First-principles data

At the SevenNet-l3i5 (machine-learned potential) level, Ga2PdPtTi2 [P-6m2, no. 187] shows a bulk modulus of 158 GPa.